r2SCAN+rVV10 run on perovskite BaSnO3, (001) film at +1% biaxial strain, space group P4/mmm, pseudocubic axes a ≤ b (remark: not checked against measurements) finished: lattice parameter a = 4.162 Å, cell parameter along the b axis = 4.162 Å, unit-cell dimension c = 4.097 Å, cell volume per formula unit = 70.97 Å^3, ⟨B–X–B⟩ angle (B = octahedral cation, X = bridging anion) = 180.0 deg
r2SCAN on HSE06 geometries run on 4H-silicon carbide (space group P63mc), O_C–V_Si, 4H polytype, charge +1, spin 3/2, on the hexagonal site of C and the quasi-cubic site of Si, about Cs symmetry, nucleus: C with 3 Si at 1.84 to 1.85 Å, with the most spin, mean of 3 alike (remark: a state with opposed spins is lower; not HSE06's ground state; in a test radical the isotropic part was over 25% off the all-electron value) finished: isotropic ¹³C hyperfine coupling constant = 51.4 MHz, dipolar ¹³C hyperfine coupling constant T (A∥ = a_iso + 2T) = 21.6 MHz